1. La2FePdO6 (R-3, No. 148), (11-20) facet, 8.5 Å slab: HISS (remark: not the ground state) net magnetization 0.40 Bohr magnetons per atom
2. thortveitite-type cobalt pyrophosphate, (110) facet, 10.0 Å slab: DFT (PBEsol) net magnetization 0.55 Bohr magnetons per atom